Simulation summary

Q: What does TM give for Mo2TaZr [Fm-3m]?
A: The average DOS within approximately ±0.2 eV of the Fermi level is 1.179 states/eV per atom and the average vF is 5.057 10⁵ m/s.

Q: What does WC give for AlInScTi [I4/mmm] (on the lattice of ZrScInAl)?
A: The average DOS within approximately ±0.2 eV of the Fermi level is 0.723 states/eV per atom, the electron spin polarization in an energy window around EF is 4.54 % and the maximum atom-resolved spin moment is 0.937 Bohr magnetons.